{"formula": "ScHf3Pt12", "sg": "P4/mmm, #123", "xc": "r2SCAN", "L*": 79, "a* value": 5, "b* (CIELAB color)": -3, "CIE 1976 a,b chroma": 6}
{"formula": "La2Mn3Cu9P7", "sg": "P-6", "xc": "r2SCAN", "L*": 76, "a* value": -1, "b* (CIELAB color)": 2, "CIE 1976 a,b chroma": 2}
{"formula": "ZrFe4Au", "sg": "F-43m, #216", "xc": "r2SCAN", "L*": 81, "a* value": -1, "b* (CIELAB color)": 6, "CIE 1976 a,b chroma": 6}
{"formula": "SrNi4Ge2", "sg": "I4/mcm", "xc": "r2SCAN", "L*": 70, "a* value": 6, "b* (CIELAB color)": 4, "CIE 1976 a,b chroma": 8}
{"formula": "Sc3Pt4Sn4", "sg": "Immm, #71", "xc": "r2SCAN", "L*": 75, "a* value": 1, "b* (CIELAB color)": 0.00, "CIE 1976 a,b chroma": 1}
{"formula": "BaMg2AuGe", "sg": "I4mm, #107", "xc": "r2SCAN", "L*": 80, "a* value": -2, "b* (CIELAB color)": 2, "CIE 1976 a,b chroma": 2}
{"formula": "Rh4Ir3Zn", "sg": "C2/m", "xc": "r2SCAN", "L*": 90, "a* value": 0.00, "b* (CIELAB color)": 3, "CIE 1976 a,b chroma": 3}
{"formula": "KReCl6", "sg": "F-43m, #216", "xc": "r²SCAN+rVV10", "L*": 46, "a* value": 3, "b* (CIELAB color)": -15, "CIE 1976 a,b chroma": 16}
{"formula": "Rh2InSi", "sg": "Pmmn, #59", "xc": "r2SCAN", "L*": 76, "a* value": -1, "b* (CIELAB color)": 6, "CIE 1976 a,b chroma": 6}
{"formula": "Nb4ZnInC2", "sg": "P-6m2", "xc": "r2SCAN", "L*": 74, "a* value": 1, "b* (CIELAB color)": -4, "CIE 1976 a,b chroma": 4}
{"formula": "ScMg2Bi", "sg": "P4/mmm, #123", "xc": "r2SCAN", "L*": 78, "a* value": -3, "b* (CIELAB color)": 3, "CIE 1976 a,b chroma": 5}
{"formula": "MgPtAu4", "sg": "C2/c, #15", "xc": "r2SCAN", "L*": 79, "a* value": 2, "b* (CIELAB color)": 6, "CIE 1976 a,b chroma": 7}
{"formula": "MgRhPtAl", "sg": "F-43m, #216", "xc": "r2SCAN", "L*": 77, "a* value": 0.00, "b* (CIELAB color)": 13, "CIE 1976 a,b chroma": 13}
{"formula": "Cu2PdSn", "sg": "Pmmn, #59", "xc": "r2SCAN", "L*": 74, "a* value": 20, "b* (CIELAB color)": 4, "CIE 1976 a,b chroma": 20}
{"formula": "V2Rh3In", "sg": "P4/mmm, #123", "xc": "r2SCAN", "L*": 81, "a* value": 1, "b* (CIELAB color)": -1, "CIE 1976 a,b chroma": 1}
{"formula": "Sr3InGaSn2", "sg": "Imm2", "xc": "r2SCAN", "L*": 74, "a* value": -2, "b* (CIELAB color)": -3, "CIE 1976 a,b chroma": 4}